DFT results

Task: estimate the r2SCAN result for Ag2SiTeSe2 (#36).
Answer: median energy of the optical transitions 4.331 eV

Q: What does MS0 give for BiSbNb2O8 (Cm) (1 + 1 superlattice)?
A: The median energy of the optical transitions is 5.935 eV.